Simulation summary

* BeCdHgTe₃ (No. 156): r2SCAN meta-GGA elastic-constant Debye temperature T_D 174.5 K
* CoPt₄Fe₃ (No. 139): DFT (PBEsol) (remark: not the ground state; doubtful) elastic-constant Debye temperature T_D 378.2 K
* CaIn2I4 (C2/m): DFT (PBEsol) elastic-constant Debye temperature T_D 110.8 K
* La₈Bi₂Te₄SeS (No. 12): r2SCAN meta-GGA elastic-constant Debye temperature T_D 220.5 K